1. a-In–Ga–Zn–O with cation ratio In:Ga:Zn = 1:1:2, O atom (neighbours Zn at 1.90 Å (which has 4 O), Zn at 2.04 Å (4 O), In at 2.14 Å (5 O), In at 2.39 Å (6 O)), defect-free, quenched sample 8: LAK ΔSCF on r²SCAN geometries (remark: not checked against measurements; a learned potential made the glass) ΔEB(O 1s) with respect to the pristine-film O average -0.04 eV